Simulation summary

Q: What does DFT-LDA give for Sc-doped tetragonal (P42/nmc) ZrO2 with Sc on 6.25% of cation sites and compensating vacancies on 1.56% of O sites (lattice-matched to the polar phase's (111) plane under -1% biaxial strain, own minimum-energy orientation, cation disorder from a single Zr30Sc2O63 SQS) (remark: not checked against measurements)?
A: The shortest edge of the pseudocubic cell is 5.018 Å, the middle edge of the pseudocubic cell is 5.022 Å and the longest edge of the pseudocubic cell is 5.097 Å.

Q: What does HSE06 on r2SCAN geometries give for an O atom (bonded to 1 In, 1 Ga and 2 Zn at 1.95 to 2.22 Å) in a-InGaZnO4 (cooling rate 3 K/ps) (no defects, quench #3) (remark: such values missed their lab check; a learned potential made the glass)?
A: The quadrupole coupling C_Q of ¹⁷O is 3.33 MHz.

Task: estimate the PBE0-D3(BJ)//ωB97X-D3(BJ) result for gaseous FeF2(CO)2 (name: dicarbonyldifluoroiron) (remark: not checked against measurements).
Answer: vertical ionization energy 9.38 eV and vertical electron affinity 0.90 eV

Task: estimate the RPBE//rev-vdW-DF2 result for the elementary step SiI3N(CH3)2* + * → N(CH3)2* + SiI3* on tetragonal MoSi2(112) with Si termination (remark: only an estimate, as no saddle converged; further bonds break past the saddle; the reactant is unbound in this method, so this means little).
Answer: activation barrier from the adsorbed reactant 0.56 eV

Q: What does harmonic transition-state theory on rev-vdW-DF2 give for the reaction Rh(acac)3* → Rh(CH3C(O)CHC(CH2)O)(acac)2* + H* on Rh(111) precovered with 23.5 B per nm² (1.57 nm² cell, acac: acetylacetonate) (remark: this method missed its lab check on clean surfaces' barriers; the surface itself rearranges; the layer rearranges into a higher form than its reference, and a lower one may exist; the layer has a lower arrangement that the search missed; the search may have missed a lower arrangement of the layer)?
A: The log10 of the backward rate constant in s⁻¹ (300 °C, per site at unit coverages) is -18.6.

Task: estimate the RPBE on r2SCAN+rVV10 geometries result for one titanium atom on an unsupported, defect-free monolayer of 1T-PtS2 (remark: the same calculation in r2SCAN+rVV10 missed its lab check).
Answer: binding energy (at its deepest site, against the free atom, positive if bound) 5.87 eV

Task: estimate the LDA on r2SCAN+rVV10 geometries result for a free-standing (210) film of 12 cation layers cut from antipolar orthorhombic (Pbca) HfO2 (indexed on a 10.0 × 5.2 × 5.0 Å cell, bare) (remark: not checked against measurements).
Answer: surface energy (mean of both faces) 1.86 J/m², energy relative to the bulk monoclinic (P21/c) phase 380.9 meV per cation, energy of the crystal that it was cut from relative to the bulk monoclinic (P21/c) phase 28.9 meV per cation and magnitude of the difference between its faces' vacuum levels 0.00 eV

Task: estimate the rev-vdW-DF2 result for a 5-atom Ir cluster on α-cristobalite SiO2(101) with 4.9 Si-CH3 per nm² (lowest form found, unreacted with the surface) (remark: the same calculation in r2SCAN+rVV10 missed its lab check; rests on an intact structure that is metastable against reacting with the surface).
Answer: binding energy per atom against isolated adatoms (positive if bound) 3.72 eV, energy to detach one atom as an isolated adatom 4.09 eV, energy per atom relative to the bulk metal 3.53 eV, binding energy per atom against free atoms (positive if bound) 4.18 eV and energy to split into adsorbed clusters of 3 and 2 atoms 4.40 eV

Task: estimate the r2SCAN-D4//PBE0-D3(BJ) result for the gas-phase reaction Sc(Me-amd)3 → Sc(Me-amd)2(CH3) + CH3NCNCH3 (Me-amd: N,N'-dimethylacetamidinate) (remark: the same calculation in ωB97M-V missed its lab check on main-group barriers; the saddle lies below the separated products; a bond opens before this saddle, over an unknown barrier).
Answer: activation enthalpy at 298 K (one step) 230.6 kJ/mol

Task: estimate the r2SCAN+rVV10 result for a 3-layer stack of WSe2 in AbA BaB AbA stacking (sites lettered from the bottom, anions in capitals) (remark: not checked against measurements).
Answer: mean electrostatic potential at layer 2's atoms minus layer 1's (from the bottom) 7.0 mV, electron transfer upward from layer 1 to layer 2 -0.09 ×10¹² cm⁻², mean electrostatic potential at layer 3's atoms minus layer 2's (from the bottom) -7.0 mV and electron transfer upward from layer 2 to layer 3 0.09 ×10¹² cm⁻²

Task: estimate the RPBE ΔSCF on r2SCAN+rVV10 geometries result for a Si atom (in SiH; bonded to H, and to 3 Ru of the surface) of reacted SiH2 (split into SiH (on Ru) and H (on Ru)) on bare Ru(0001) slab (surface coverage 0.99 nm⁻²) (remark: its lab check passed, but had no case like this; other products may be lower).
Answer: core-level Si 2p3/2 binding energy (from the Fermi level, calibrated to one measured line) 98.84 eV

Q: What does r2SCAN meta-GGA give for interstitial H paired with F substituting for Cu in Cu (Fm-3m) (108-site supercell, pair distance 2.40 Å, no shared host neighbors, H coordinated to 5 Cu) (remark: not checked against measurements)?
A: The binding energy (positive if they attract) is 0.298 eV.